Calculated properties

| Compound | Space group | Case | Method | Remark | Result |
|---|---|---|---|---|---|
| Mg2GaAl2InO8 | Cm | - | MACE-MPA-0 (machine-learned potential) | - | bulk modulus K 161 GPa |
| tetragonal HfMn₄As₂ | #136 | (1 0 0) slab, film thickness 6.9 Å | DFT (PBEsol) | doubtful | specific surface energy 1.90 J m⁻² |
| rhombohedral Sc₄PdNi₂Zn | #166 | (101̄0) slab, film thickness 6.5 Å | DFT (PBEsol) | - | work function φ 3.45 eV |
| monoclinic Nb₂VC₂ | #12 | - | DFT (PBEsol) | - | mean atomic volume 12.0 Å³/atom |